First-principles data

[PBEsol] PtCu4, (001) film, about 7 Å thick, with Ag for the outermost Cu: average nearest-neighbour interatomic distance = 2.545 angstrom, out-of-plane distance between the outermost atoms = 6.133 angstrom, minimum distance d_min from a substitution site to any atom in the rest of the slab = 2.569 angstrom
[HSE06] Pb8Sn2Se5Te5 (P1): theoretical largest energy gap near the Fermi level = 0.764 eV, theoretical electronic gap between occupied and empty levels = 0.764 eV
[LDA] ZrCoCu2 (Fmmm, #69): density of states N(E) averaged over approximately EF ± 0.4 eV = 0.358 states/eV per atom
[PBEsol] TaIr2Cu (I4/mmm) (remark: without LO-TO splitting): top zone-centre optical mode = 205 cm^-1
[PBEsol] YSc2Pd3 (P4/mmm): B0 = 114 GPa
[LDA] blue gold (AuIn2) (remark: doubtful): density of states N(E) averaged over approximately EF ± 0.4 eV = 0.310 states/eV per atom
[r²SCAN+D4+SOC] CsIBr2 (R-3m, #166), (10-10) facet, 11.1 Å film (remark: doubtful: it includes the strain energy of another functional's geometry): surface energy = 0.15 J/m2
[PBEsol+U] PuO2 (Fm-3m), P substituting for O, 12.5% P (remark: doubtful: the cells may be in different spin or electronic states, so their differences needn't come from the stated change): density of states N(E) averaged over approximately EF ± 0.4 eV = 0.704 states/eV per atom, DOS spin polarization near EF = 56.88 %, net μ_spin per cell = 18 μB, highest spin magnetic moment among all atomic sites = 4.007 μB
[HSE06] MgCdZnTe3 (Imm2, #44), (100) facet, 8.9 Å film: surface energy = 0.27 J/m2
[r2SCAN] Ca2Pt4ZnSn3 (P-4m2), neutral Pt vacancy (site 2 of 3), 30-atom cell: density of states N(E) averaged over approximately EF ± 0.4 eV = 0.444 states/eV per atom
[PBEsol] Cr (Im-3m, #229), substitutional Pb (Pb_Cr), 1 in 32: density of states N(E) averaged over approximately EF ± 0.4 eV = 0.765 states/eV per atom
[HISS+SOC] Cu2HgGeS3Te (Cm, #8): theoretical energy gap = 1.27 eV
[PBEsol+DMFT] NbNi2Al (P63/mmc), (10-10) surface, 10.4 Å film: maximum PM-phase persistent d-shell moment = 0.389 μB, maximum short-time (τ = 0) d-shell moment = 1.857 μB, mass enhancement factor = 1.293
[r2SCAN] Nb3Cr (Fm-3m), neutral Nb vacancy (next to 4 Cr and 4 Nb), 32-atom cell: density of states N(E) averaged over approximately EF ± 0.4 eV = 1.125 states/eV per atom
[PBEsol] Hf2ZrFe (Cmc21, #36): density of states N(E) averaged over approximately EF ± 0.4 eV = 1.193 states/eV per atom, enthalpy of mixing ΔH_mix from the Cmcm end members Zr3Fe and Hf3Fe = 3.202 meV/atom
[PBEsol] CrRhPt4 (Cm, #8): avg. distance from Rh to its 12 NNs = 2.715 angstrom, avg. distance from Pt to its 12 NNs = 2.739 angstrom